Computed values

| Formula | Theory | Remark | Result | experiment |
|---|---|---|---|---|
| indium phosphide (110)/aluminum arsenide (110) interface | HSE | this method missed its lab check | conduction band offset ΔE<sub>c</sub> (positive if lower in AlAs) -0.41 eV | - |
| F-43m AlAs(110) on F-43m AlP(110) | r²SCAN+rVV10 with dielectric-dependent hybrid r²SCAN band edges | this method missed its lab check | conduction band offset ΔE<sub>c</sub> (positive if lower in AlP) 0.39 eV | - |
| beryllium telluride (110)/copper aluminum diselenide (110) interface | r²SCAN+rVV10 with dielectric-dependent hybrid r²SCAN band edges | this method missed its lab check | conduction band offset ΔE<sub>c</sub> (positive if lower in CuAlSe<sub>2</sub>) 0.62 eV | - |
| F-43m AlAs(110) on Fd-3m Si(110) | r²SCAN+rVV10 | this method missed its lab check | conduction band offset ΔE<sub>c</sub> (positive if lower in Si) 0.35 eV | - |
| zinc selenide (110)/copper gallium diselenide (110) interface | r²SCAN+rVV10 with HSE06 band edges | this method missed its lab check | conduction band offset ΔE<sub>c</sub> (positive if lower in CuGaSe<sub>2</sub>) 0.27 eV | - |
| zinc telluride (110)/cubic cadmium sulfide (110) interface | HSE | this method missed its lab check | conduction band offset ΔE<sub>c</sub> (positive if lower in CdS) 1.29 eV | - |
| gallium antimonide (100)/cubic cadmium selenide (100) interface, lattice match 3 | r²SCAN+rVV10 with HSE06 band edges | this method missed its lab check | conduction band offset ΔE<sub>c</sub> (positive if lower in CdSe) 0.36 eV | - |
| gallium arsenide (110)/cubic cadmium sulfide (110) interface | HSE | this method missed its lab check | conduction band offset ΔE<sub>c</sub> (positive if lower in CdS) 0.61 eV | - |
| indium arsenide (110)/copper gallium telluride (110) interface | HSE | this method missed its lab check | conduction band offset ΔE<sub>c</sub> (positive if lower in CuGaTe<sub>2</sub>) -1.19 eV | - |
| copper indium diselenide (110)/indium phosphide (110) interface | r²SCAN+rVV10 with HSE06 band edges | this method missed its lab check | conduction band offset ΔE<sub>c</sub> (positive if lower in InP) -0.41 eV | - |
| indium phosphide (100)/gallium arsenide (100) interface, lattice match 2 | HSE | this method missed its lab check | conduction band offset ΔE<sub>c</sub> (positive if lower in GaAs) -0.35 eV | the interface of InP with GaAs: conduction band offset = 0.43 eV (in size) |
| I-42d CuInSe2(110) on F-43m GaAs(110) | r²SCAN+rVV10 | this method missed its lab check | conduction band offset ΔE<sub>c</sub> (positive if lower in GaAs) -0.81 eV | - |
| F-43m ZnTe(110) on I-42d CuInTe2(110) | r²SCAN+rVV10 | this method missed its lab check | conduction band offset ΔE<sub>c</sub> (positive if lower in CuInTe<sub>2</sub>) 0.77 eV | - |
| cubic cadmium selenide (100)/aluminum antimonide (100) interface, lattice match 2 | HSE | this method missed its lab check | conduction band offset ΔE<sub>c</sub> (positive if lower in AlSb) -1.07 eV | - |
| cubic zinc sulfide (110)/copper aluminum disulfide (110) interface | HSE | this method missed its lab check | conduction band offset ΔE<sub>c</sub> (positive if lower in CuAlS<sub>2</sub>) -0.44 eV | - |
| magnesium oxide (100)/germanium(100) interface | r²SCAN+rVV10 with HSE06 band edges | this method missed its lab check | conduction band offset ΔE<sub>c</sub> (positive if lower in Ge) 4.35 eV | the interface of Ge with MgO: conduction band offset = 3.48 eV (MgO's edge is the higher, from measured valence offset and band gaps 7.83 and 0.67 eV, XPS core-level) |
| copper aluminum disulfide (110)/beryllium selenide (110) interface | r²SCAN+rVV10 with HSE06 band edges | this method missed its lab check | conduction band offset ΔE<sub>c</sub> (positive if lower in BeSe) -0.12 eV | - |
| I-42d CuGaS2(110) on I-42d CuAlS2(110) | HSE | this method missed its lab check | conduction band offset ΔE<sub>c</sub> (positive if lower in CuAlS<sub>2</sub>) -0.68 eV | - |
| gallium arsenide (110)/beryllium telluride (110) interface | r²SCAN+rVV10 with dielectric-dependent hybrid r²SCAN band edges | this method missed its lab check | conduction band offset ΔE<sub>c</sub> (positive if lower in BeTe) -0.99 eV | - |
| zinc selenide (110)/indium phosphide (110) interface | r²SCAN+rVV10 with dielectric-dependent hybrid r²SCAN band edges | this method missed its lab check | conduction band offset ΔE<sub>c</sub> (positive if lower in InP) 0.60 eV | - |
| copper gallium diselenide (110)/gallium arsenide (110) interface | r²SCAN+rVV10 with HSE06 band edges | this method missed its lab check | conduction band offset ΔE<sub>c</sub> (positive if lower in GaAs) -0.25 eV | - |
| aluminum phosphide (110)/silicon(110) interface | r²SCAN+rVV10 with HSE06 band edges | this method missed its lab check | conduction band offset ΔE<sub>c</sub> (positive if lower in Si) 0.01 eV | - |
| F-43m InAs(100) on F-43m CdSe(100), fit 3 | r²SCAN+rVV10 with dielectric-dependent hybrid r²SCAN band edges | this method missed its lab check | conduction band offset ΔE<sub>c</sub> (positive if lower in CdSe) -0.72 eV | - |
| cubic zinc sulfide (110)/gallium phosphide (110) interface | r²SCAN+rVV10 | this method missed its lab check | conduction band offset ΔE<sub>c</sub> (positive if lower in GaP) 0.05 eV | - |